formula & method & remark & energy difference between substitutional W and the most stable state of W there [eV] & energy of the W_Ru–v_Ru pair above the most favourable W configuration there [eV] \\
\hline
diffusion of W along the (10$\bar{1}$1)[1$\bar{2}$10] symmetric tilt GB in hcp Ru & RPBE & the same calculation in r2SCAN missed its lab check & 0.00 & 1.90 \\